| compound | system | theory | remark | long-range diffusion barrier relative to the most stable site, q = +2 [eV] |
|---|---|---|---|---|
| oxygen vacancy in 2:1:1 amorphous In-Ga-Zn oxide (In:Ga:Zn cation ratio) | mean over samples | HSE06 (relaxed in HSE06) | a learned potential made the glass; not checked against measurements | 1.29 |